Simulation summary

* wurtzite AlN [P6₃mc], Zn–H complex (Zn(Al)–Hᵢ), charge -1, spin 1/2, about Cs symmetry, nucleus: Al with 4 N at 1.87 to 1.90 Å, 4.0 Å from the atom with the most spin: r²SCAN on HSE06 geometries (remark: this charge is never the stable one) aluminum-27 nuclear quadrupole coupling eQV_zz/h 1.93 MHz, Voronoi atomic spin population ρ 0.011 electrons
* anatase TiO₂ [I4₁/amd], Al–Y complex (Al(Ti)–Y(Ti)), charge -1, spin 1/2, about Cs symmetry, nucleus: Al with 6 O at 1.85 to 2.03 Å, part of the defect, 2.03 Å from the atom with the most spin: r²SCAN on HSE06 geometries (remark: this charge is never the stable one) aluminum-27 nuclear quadrupole coupling eQV_zz/h -4.66 MHz, Voronoi atomic spin population ρ -0.007 electrons
* alpha-Al₂O₃, C–C complex (C(O)–C(O)), charge 0, spin 1, about C1 symmetry, nucleus: Al with 5 O at 1.86 to 2.02 Å and 1 C at 2.05 Å, 2.95 Å from the atom with the most spin: r²SCAN on HSE06 geometries aluminum-27 nuclear quadrupole coupling eQV_zz/h -4.99 MHz, Voronoi atomic spin population ρ 0.080 electrons
* 3C-SiC [F4̄3m], Al–B complex (Al(Si)–B(Si)), 3C polytype, charge -1, spin 1/2, about Cs symmetry, nucleus: Al with 4 C at 1.96 to 2.12 Å, part of the defect, 2.12 Å from the atom with the most spin: PBEsol on HSE06 geometries aluminum-27 nuclear quadrupole coupling eQV_zz/h 10.1 MHz, Voronoi atomic spin population ρ 0.050 electrons
* cubic Y₂O₃, Al–H complex (Al(Y)–Hᵢ), charge +2, spin 1/2, on the Y site with 6 O at a mean 2.28 Å, about C1 symmetry, nucleus: Al with 4 O at 1.80 to 1.82 Å, part of the defect, 3.09 Å from the atom with the most spin: DD-PBE0 on HSE06 geometries (remark: the sign means little, as η is near 1) aluminum-27 nuclear quadrupole coupling eQV_zz/h 5.92 MHz